When Ir in solid solution in tantalum mononitride in P$\bar{6}$m2 (rich limits from the elemental reference phases or the onset of spontaneous vacancy formation, neglecting secondary compound phases) is calculated with DFT (r2SCAN) (remark: this method missed its lab check; may not be converged with the cell's size; this route is in doubt), the equilibrium E$_a$ for Ta-vacancy-assisted diffusion from the ground-state site, Ta-rich is 5.71 eV and the activation energy for Ta-vacancy-mediated diffusion at equilibrium under N-rich conditions, referenced to the most stable site is 3.05 eV.